DFT results

gaseous AlCl(NH3), name: amminechloroaluminium
functional: ωB97M-V//ωB97X-D3(BJ)
remark: the ion is at best metastable
proportion of Al 3p character in the extra electron's orbital at the fragmented anion geometry: 93 %
proportion of Cl 3p character in the extra electron's orbital at the fragmented anion geometry: 4 %
rms radius of the added electron's orbital after fragmentation of the anion: 2.8 angstrom